With rev-vdW-DF2, we obtain for HCl on Al/Cu-terminated θ-CuAl2(101) an intra-adsorbate Cl–H bond length of 1.33 Å.